## orthorhombic MnPd$_{4}$In in Cmcm
r2SCAN meta-GGA results
largest site-resolved magnetic moment: 4.18 Bohr magnetons
magnetisation μ$_{0M}$: 0.00 T
modulus of the electron spin polarization P(E$_{F}$): 0.00 %
energy advantage of parallel spin alignment over the best alternative arrangement: -18 meV per magnetic atom

## tetragonal Mo$_{13}$Sb$_{2}$ in I4/mmm
r2SCAN meta-GGA results
volume per atom: 17.1 Å³/atom

## tetragonal Ba$_{2}$Gd$_{2}$O$_{5}$ in P4mm
HSE06 hybrid DFT results
theoretical band-gap energy: 3.86 eV

## triclinic ScIn$_{7}$Ge$_{7}$O$_{24}$(CO$_{4}$) in P1
r2SCAN meta-GGA results
D$_{calc}$: 5.51 g/cm^3
decomposition energy ΔE$_{d}$ (compound minus competing phases): 47 meV/atom
atomization energy per atom: 4.92 eV/atom